Simulation summary

We ran optB88-vdW//r²SCAN+rVV10 on the reaction O-[C3H9Si]* + Hf(OtBu)4 → O-Hf(OtBu)3* + [C3H9Si]OtBu (Hf(OtBu)4 = tetrakis(tert-butoxo)hafnium) at a full inhibitor layer of (dimethylamino)trimethylsilane (bound by SiMe3(NMe2) + H* → SiC3H9* + C2H7N; 2.8 per nm²), less one molecule per cell, on OH-terminated amorphous SiO2 (4.1 OH nm⁻²) (1.45 nm² supercell) (remark: not checked against measurements; one patch of a glass that a learned potential made; the slab has a lower form) and found that its saddle-point energy relative to the isolated reactants is 1.70 eV, its energy barrier with respect to the adsorbed state is 3.08 eV, its ΔE_r for forming the adsorbed products from the non-interacting reactants is 1.16 eV and its reaction energy to the fully separated products, referenced to the separated reactants is -0.19 eV.
We ran optB88-vdW//r²SCAN+rVV10 on the reaction Hf(NMe2)4 → Hf(NMe2)3* + NMe2* (Hf(NMe2)4 = tetrakis(dimethylamido)hafnium) at a full inhibitor layer of iodoethane (bound by EtI → C2H4* + I* + ½ H2; 2.5 per nm²) on clean ruthenium (0001) surface (1.57 nm² supercell) (remark: not checked against measurements; from a constrained structure, not a true saddle; the inhibitors move aside, over an unknown barrier) and found that its saddle-point energy relative to the isolated reactants is 1.01 eV, its energy barrier with respect to the adsorbed state is 2.08 eV and its ΔE_TS = E_TS(with inhibitor) − E_TS(without inhibitor), best site on each surface is 3.57 eV.